Computed values

Compound, Space group, System, Theory, Remark, Result
Ta on amorphous SiO2, -, -, r2SCAN, a learned potential made the glass, effective metal work function 4.03 eV; metal work function after separation from the dielectric 3.79 eV; W_sep (unrelaxed) 2.97 J/m²
cubic SiGe(110)/orthorhombic germanium selenide (001), -, -, r²SCAN+rVV10, -, ideal work of separation 1.09 J/m²; shortest interatomic distance across the interface 2.37 Å; interface dipole potential 0.487 eV
rhombohedral Y2MgNi16, R3m, -, r2SCAN, -, total magnetic moment per atom 0.4 μ_B/atom
hexagonal tungsten mononitride (0001)/face-centered cubic palladium(111), -, -, r²SCAN+rVV10, -, ideal work of separation 6.17 J/m²; shortest interatomic distance across the interface 2.70 Å; contact potential difference Φ(film) − Φ(substrate) 0.139 eV
tetragonal Zr3Te, I-4, "species: Al, start: crystal", r2SCAN, -, energy liberated by reaction with solid Al 1.14 eV per Al atom; first-stage gravimetric Al uptake capacity 9.2 %
amorphous Ta0.9La0.1O2.4/4H-SiC interface, -, -, dielectric-dependent PBE0, a learned potential made the glass, calculated insulator band gap 5.57 eV
cubic ZrIr3(110)/pyrochlore-type lanthanum zirconate (110), -, -, r²SCAN+rVV10, -, shortest interatomic distance across the interface 2.05 Å; interface dipole potential 0.810 eV
monolayer molybdenum ditelluride/zirconium silicon sulfide, -, -, r²SCAN+rVV10 with HSE06 band edges, "this method failed a lab check: a barrier's change between two contacts, against spectra", Schottky barrier height for electrons 1.07 eV; Schottky barrier height for holes 0.310 eV
R-3c Al2O3(01-12) on I41/a SrMoO4(101), -, -, r²SCAN+rVV10, -, ideal work of separation 1.02 J/m²; shortest interatomic distance across the interface 1.92 Å; interface dipole potential 2.48 eV
tetragonal titanium hydride (101)/triclinic HZO(110) [baddeleyite (110)], -, -, r²SCAN+rVV10, -, shortest interatomic distance across the interface 2.00 Å; interface dipole potential 1.12 eV
face-centered cubic platinum(100) deposited on rhombohedral RbDyO2(10-11), -, -, r²SCAN+rVV10 with HSE06 band edges, this method failed a lab check: a barrier's change between two metals on one substrate; 4f levels left out, Schottky barrier height for electrons 2.35 eV; Schottky barrier height for holes 2.69 eV
rhodium(001) on BaO-ended barium stannate (001) (cubic perovskite type), -, -, r²SCAN+rVV10, this method failed a lab check: a work of adhesion's change between two substrates, ideal work of separation 1.09 J/m²; work of adhesion Wad (at most 2γ_metal) 1.09 J/m²; Young's contact angle 130 deg
tetragonal molybdenum disilicide (001) deposited on rhombohedral AgScO2(01-12), -, -, r²SCAN+rVV10 with HSE06 band edges, this method failed a lab check: a barrier's change between two metals on one substrate, Schottky barrier height for electrons 0.742 eV; Schottky barrier height for holes 2.78 eV
MgCu2-type NdPt2(110)/cubic cadmium selenide (110), -, -, r²SCAN+rVV10, this method failed a lab check: work of separation, ideal work of separation 1.52 J/m²
"P42/nmc HfO2(100) on Imma Zn2SnO4(010) [spinel (110)], fit 3", -, -, r²SCAN+rVV10 with HSE06 band edges, -, valence-band offset (film minus the substrate) -1.19 eV; conduction-band offset (film minus the substrate) 2.30 eV
"body-centered cubic lithium(110)/tetragonal iron platinum (100), coincidence cell 4", -, -, r²SCAN+rVV10, -, ideal work of separation 3.22 J/m²; shortest interatomic distance across the interface 2.49 Å; contact potential difference Φ(film) − Φ(substrate) -1.55 eV
cubic strontium sulfide (100) covered by cubic aluminum phosphide (110), -, -, r²SCAN+rVV10 with HSE06 band edges, -, valence-band offset (film minus the substrate) 0.343 eV; conduction-band offset (film minus the substrate) -0.808 eV
"face-centered cubic aluminum(111)/hexagonal vanadium aluminum carbide (0001), coincidence cell 2", -, -, r²SCAN+rVV10, -, ideal work of separation 4.53 J/m²; shortest interatomic distance across the interface 2.65 Å; contact potential difference Φ(film) − Φ(substrate) -0.704 eV
"MgCu2-type ZrW2(111) deposited on rhombohedral neodymium aluminate (0001), coincidence cell 3", -, -, r²SCAN+rVV10 with HSE06 band edges, this method failed a lab check: a barrier's change between two metals on one substrate; 4f levels left out, Schottky barrier height for electrons 1.62 eV; Schottky barrier height for holes 4.06 eV
rhombohedral magnesium cyanamide (01-12)/hexagonal gallium nitride (10-10), -, -, r²SCAN+rVV10, -, ideal work of separation 1.58 J/m²; shortest interatomic distance across the interface 2.09 Å; interface dipole potential -0.983 eV
1L-bismuth oxychloride/1L-MgAl2Se4, -, -, r²SCAN+rVV10 with HSE06 band edges, this method failed a lab check: barrier for holes, valence-band offset (bottom layer minus the top layer) 2.87 eV
orthorhombic InGa2N3, Cmc2_1, -, "HSE06 with spin-orbit coupling where it matters, at 300 K", -, electron density-of-states effective mass (HSE06) 0.17 m0
P21/m NbSe3(10-1) on Fm-3m Cu(110), -, -, r²SCAN+rVV10, -, ideal work of separation 1.17 J/m²; shortest interatomic distance across the interface 2.43 Å; contact potential difference Φ(film) − Φ(substrate) 0.186 eV
CrB-type nickel monoboride (010)/orthorhombic perovskite barium titanate (100), -, -, r²SCAN+rVV10, this method failed a lab check: work of separation, ideal work of separation 2.01 J/m²